1. D022 VAl3 [I4/mmm]: r2SCANh spin moment of V 0.00 μB
2. rocksalt vanadium(II) oxide: r2SCAN0 spin moment of V 2.23 μB